{"compound": "LiMgVO4", "space_group": "Cmcm", "method": "PW91", "remark": "doubtful: it includes the strain energy of another functional's geometry", "formation energy from the elements [eV atom⁻¹]": -2.5}
{"compound": "ZrPtSb₂Br₂", "space_group": "Pm", "method": "rVV10", "formation energy from the elements [eV atom⁻¹]": -0.6}